Task: estimate the r²SCAN result for the WRh2Cu (100) surface in #139 (3.9 Å film).
Answer: work function 5.00 eV